Computed values

Within r2SCAN+rVV10, a surface O atom (bonded to 2 H and Zn; donating 2 H bonds to O; 0.5 Å above the adsorbate-free surface's top heavy atom) beside reacted SiHMe3 (split into C3H9Si (on O) and H (on Zn)) on hydroxylated w-ZnO(0001) with a bridging OH coverage of 5.6 nm⁻² (0.92 nm⁻² coverage) (remark: the slab has an unscreened polarization field; other products may be lower) is found to have a shortest O-H bond distance of 0.97 Å, a distance from O to its farthest bonded H neighbor of 1.01 Å, a d(O–Zn) of 2.03 Å and a min. donated HB length (H···O) of 1.65 Å.

the aqueous oxidation of the Si-Si bond of Si(OH)3-Si(SiH3)(GeH3)2 (a cluster model of SiGe) by HO2⁻ (3 further explicit waters, etchant at 1 mol/L, multistep oxidation) was studied in PBE0-D3(BJ)/SMD//B3LYP-D4 (remark: this method missed its lab check), where its activation free energy at 25 °C (largest rise from the reactants or any earlier minimum) equals 45.6 kJ/mol and its common logarithm of the transition-state theory (TST) rate per bond per second in 1 molar etchant at 25 °C equals 4.8.

Within G0W0@ωB97X-D3(BJ)//ωB97X-D3(BJ), gaseous AlCl(NH2) (name: amidochloroaluminium) (remark: not checked against measurements) is found to have a binding energy of occupied level 7, counted from the highest, with levels of like energy grouped of 15.5 eV, a binding energy of occupied level 8, counted from the highest, with levels of like energy grouped of 16.8 eV, a binding energy of occupied level 9, counted from the highest, with levels of like energy grouped of 24.7 eV and a binding energy of occupied level 10, counted from the highest, with levels of like energy grouped of 26.5 eV.

Within rev-vdW-DF2//r2SCAN+rVV10, the etch step (*O)3Si(NH2) + H2O(g) → (*O)2Si(NH2)(OH) + *OH (H2O breaking the Si-O back bond) on α-cristobalite SiO2(101) with 4.9 NH2 per nm² (1.63 nm² slab model) (remark: r2SCAN+rVV10 missed its lab check on barriers; the surface is metastable, as it has a lower form) is found to have a forward barrier from the adsorbed state of 1.57 eV, a transition-state energy minus the sum of the isolated reactant energies of 1.09 eV and a reverse activation energy of 1.17 eV.